Crystal  Space group  Theory  E_form [eV/atom]
SrMnGa2O6  C2/c  r2SCAN+U  -2.30
Fe4Co3Ni  P4/mmm  r²SCAN  -0.15
LuCuS2  P21/c  r2SCAN+rVV10  -1.54
Sc2SnTe5  Cm  r2SCAN+rVV10  -0.94
BiVO4  P21/c  r²SCAN  -2.06
MgTiTe  P4/nmm  r2SCAN+rVV10  -0.63
Ru3Au5  Pmn21  r²SCAN  0.05
AgRuF4  P21/c  LAK  -1.96
ZnP4  P21/c  r²SCAN  -0.15
ordered In0.2Al0.8N  Cc  HSE  -1.16
Mg2MoO4  P4122  r2SCAN+U  -2.59
AsSeS  C2/m  optB86b-vdW  -0.05
Si2Sb3  P21/m  r2SCAN+rVV10  0.04
TaFeAl2  P3m1  r²SCAN  -0.19
CoGa2O5  P-1  r2SCAN+U  -1.63
YScMnNiIr  C2  r²SCAN  -0.57
Cs2InBi  I41cd  r2SCAN+rVV10  -0.43
SrSiF6  R-3m  r²SCAN  -3.81
Y7Ge  P21/c  r²SCAN  -0.27
Cu5InSe4  P1  r2SCAN+rVV10  -0.27
CsFe2P4  I4/mmm  GGA-PBEsol  -0.33
OsSe6  C2/c  r2SCAN+rVV10  -0.03
MgSc2TaS6  C2/m  r2SCAN+rVV10  -1.78
ZnBe2S3  P61  r2SCAN+rVV10  -1.13